[r2SCAN] ferroelectric strontium bismuth tantalum oxide, Al atom occupying a Ta lattice site (remark: this charge state isn't settled): Bader charge of the Al atom in charge state +4 = 2.60 e, Bader charge of the Al atom in charge state +2 = 2.60 e, Bader charge of the Al atom in charge state +1 = 2.61 e
[r2SCAN+rVV10] α-AlF3(01-12) at its sixfold site, top Al atom (originally bonded to 6 F) carrying 1 en (en = ethylenediamine), 1.92 nm² cell: net Bader charge on the Al atom = 2.64 e, total net charge on the ligands (Bader) = 0.11 e, outward atomic displacement of Al = -0.08 Å, minimum bond length of the Al atom to the surface = 1.76 Å, number of remaining Al–surface bonds = 5